Computed values

[r2SCAN] La2NiOs3 in R-3m: K_0 = 167 GPa
[PBEsol] hexagonal YZnSn in P63/mmc: K_0 = 72 GPa